crystal; space group; case; method; remark; result
Na2SnO2; C2/m; -; vdW-DF-cx; -; net moment 0.00 μB/atom
RbGeBr3; Pc; -; r2SCAN+rVV10; -; net moment 0.00 μB/atom
tetragonal BaCaH6Li2; No. 123; -; r2SCAN; -; "density 2.94 g/cm³; cohesive energy 2.69 eV/atom"
ZnTe with 10^19.42 phosphorus dopant atoms per cubic centimetre, synthesized at 600 °C with the anion share set to 0.3; -; -; VASP (PBEsol); an upper limit; log10 of the compensating charge per cm³ 12
monoclinic Al2CdPoTe3; No. 8; -; HSE06+D3; -; "calculated least direct gap 1.89 eV; density 5.79 g/cm³; energy above competing phases 13 meV/atom"
AlSb with 10^20.15 zinc dopant atoms per cubic centimetre, synthesized at 900 °C with the anion share set to 0.67; -; -; HSE (33% exact exchange) with PBEsol spin-orbit shift; -; acceptor level 0.0337 eV
rhombohedral F6HgSn; No. 148; -; rev-vdW-DF2; -; "density 5.90 g/cm³; energy above competing phases -35 meV/atom"
YbB2; P6/mmm; -; PBE; -; net moment 0.00 μB/atom
2Al–vacancy complex in HfO2 (four-coordinated vacancy site, Δμ(O) = −4 eV); -; -; VASP (HSE06 single points, Freysoldt); -; "depth of the first electron 0.852 eV; relaxation energy of the first electron 1.40 eV"
tetragonal GaNb4Sn2Ti; No. 140; helium at an interstitial site (He(i)); r2SCAN; -; "binding energy of one added He atom -2.91 eV; volume that one added He atom takes up 5.4 Å³; change of the cell's net moment with one He atom added 0.00 μB"
Cu3I2Cl; C2/m; -; r2SCAN; -; volume 26.1 Å³/atom
tetragonal Mn2Ni3Re; No. 123; -; PBE; -; "density 10.76 g/cm³; energy above competing phases 51 meV/atom; cohesive energy 5.07 eV/atom; states at Fermi level 0.38 per eV per atom"